Calculated properties

WFeCo2P2 (Pmc2_1), -1.5% (001) biaxial strain | MACE-MPA-0 (machine-learned potential) | ΔE vs. the undeformed cell: 6.099 meV/atom | average in-plane stress (σxx + σyy)/2 (tensile > 0): -5.816 GPa
Hf2Zr2S3Se5 (P3m1), +1% (0001) biaxial strain | DFT-LDA | ΔE vs. the undeformed cell: 2.208 meV/atom | average in-plane stress (σxx + σyy)/2 (tensile > 0): 1.521 GPa
PbSe, two-dimensional crystal, uniaxially strained in-plane by +0.5%, normal to a shortest lattice vector | GGA-PBEsol | ΔE vs. the undeformed cell: 0.116 meV/atom | uniaxial membrane stress (negative in compression): 0.173 N/m
In3GaN4 (C2/m), +1.6% biaxial strain in the (001) plane | GFN1-xTB (tight binding) | ΔE vs. the undeformed cell: 4.943 meV/atom | average in-plane stress (σxx + σyy)/2 (tensile > 0): 3.580 GPa